r2SCAN+rVV10 run on fcc Pt(100)/trigonal Sm₂O₂S(0001) junction, fit 2 (remark: this method failed a lab check: work of separation) finished: separation work = 1.65 J/m²
r2SCAN+rVV10 run on Fm-3m SrF2(110) on R-3m SrCN2(01-12), fit 2 finished: separation work = 0.600 J/m², shortest interatomic distance across the interface = 2.61 angstrom, interface dipole (ID) = -0.929 eV
r2SCAN+rVV10 run on Fm-3m TiN(100) on P63/mmc Hf(10-11) finished: separation work = 3.50 J/m², shortest interatomic distance across the interface = 2.15 angstrom, contact potential = -1.16 eV
r2SCAN+rVV10 run on cubic TaC(100)/rhombohedral GeTe(11-20) junction (remark: this method failed a lab check: work of separation) finished: separation work = 0.900 J/m²
r2SCAN+rVV10 run on rhombohedral Cs₂O(0001)/tetragonal SrO₂(001) junction finished: separation work = 0.281 J/m², shortest interatomic distance across the interface = 3.07 angstrom, interface dipole (ID) = -0.297 eV
r2SCAN+rVV10 run on β-TeO₃(10-11)/tetragonal Ca₄Sb₂O(001) junction finished: separation work = 3.01 J/m², shortest interatomic distance across the interface = 2.01 angstrom, interface dipole (ID) = 3.85 eV
r2SCAN+rVV10 run on TiO₂(100) [P4₂/mnm]/cubic PbSe(100) junction finished: separation work = 0.320 J/m², shortest interatomic distance across the interface = 2.93 angstrom, interface dipole (ID) = 0.470 eV
r2SCAN+rVV10 run on rock-salt MgO(100)/cubic MgAl₂O₄(100) junction finished: separation work = 0.350 J/m², shortest interatomic distance across the interface = 1.86 angstrom, interface dipole (ID) = -0.936 eV
r2SCAN+rVV10 run on Fm-3m NaBr(100) on I-4 InPS4(100) finished: separation work = 0.129 J/m², shortest interatomic distance across the interface = 3.11 angstrom, interface dipole (ID) = 0.0242 eV
r2SCAN+rVV10 run on P63mc CdSe(11-20) on Pnma Ca2Si(001) finished: separation work = 1.12 J/m², shortest interatomic distance across the interface = 2.43 angstrom, interface dipole (ID) = 1.52 eV
r2SCAN+rVV10 run on fcc Pt(111)/hexagonal InN(0001)B junction, fit 2 (remark: this method failed a lab check: work of separation) finished: separation work = 2.71 J/m²
r2SCAN+rVV10 run on α-Ga(111)/triclinic In₄Sn₃O₁₂(001) junction, fit 2 (remark: this method failed a lab check: work of separation) finished: separation work = 1.68 J/m²
r2SCAN+rVV10 run on α-Ta(110)/WC-type MoP(0001) junction, fit 2 finished: separation work = 5.45 J/m², shortest interatomic distance across the interface = 2.55 angstrom, contact potential = 0.722 eV
r2SCAN+rVV10 run on orthorhombic Cu₂GeTe₃(121)/cubic Li₃Sb(111) junction (remark: this method failed a lab check: work of separation) finished: separation work = 0.691 J/m²
r2SCAN+rVV10 run on hexagonal Co(0001)/rhombohedral CdCl₂(0001) junction (remark: this method failed a lab check: work of separation) finished: separation work = 0.315 J/m²
r2SCAN+rVV10 run on Pnma SrRuO3(010) on Pnma SrZrO3(010) (remark: this method failed a lab check: work of separation) finished: separation work = 3.23 J/m²
r2SCAN+rVV10 run on cubic CdTe(111)B/orthorhombic SrSi₆N₈(010) junction, fit 2 finished: separation work = 0.785 J/m², shortest interatomic distance across the interface = 2.22 angstrom, interface dipole (ID) = 0.365 eV
r2SCAN+rVV10 run on cubic NaCl(110)/spinel MgSc₂S₄(110) junction, fit 2 finished: separation work = 0.644 J/m², shortest interatomic distance across the interface = 2.59 angstrom, interface dipole (ID) = -0.522 eV
r2SCAN+rVV10 run on R-3m CdCl2(0001) on R-3 CrCl3(0001) finished: separation work = 0.175 J/m², shortest interatomic distance across the interface = 3.42 angstrom, interface dipole (ID) = 0.0132 eV
r2SCAN+rVV10 run on cubic Rb₂SnCl₆(100)/tetragonal K₂PdCl₄(001) junction finished: separation work = 0.574 J/m², shortest interatomic distance across the interface = 3.32 angstrom, interface dipole (ID) = 0.511 eV
r2SCAN+rVV10 run on cubic NaCl(100)/cubic Li₂S(110) junction finished: separation work = 0.527 J/m², shortest interatomic distance across the interface = 2.62 angstrom, interface dipole (ID) = -1.35 eV
r2SCAN+rVV10 run on rhombohedral B₆P(10-11)/tetragonal InGaAs₂(112) [zincblende (110)] junction finished: separation work = 2.19 J/m², shortest interatomic distance across the interface = 2.11 angstrom, interface dipole (ID) = 1.04 eV
r2SCAN+rVV10 run on Fm-3m TiN(100) on Cmcm CrB(010), fit 2 finished: separation work = 2.61 J/m², shortest interatomic distance across the interface = 2.13 angstrom, contact potential = -1.44 eV
r2SCAN+rVV10 run on cubic NbC(100)/orthorhombic Zr₂Se(100) junction finished: separation work = 1.47 J/m², shortest interatomic distance across the interface = 2.24 angstrom, contact potential = -0.169 eV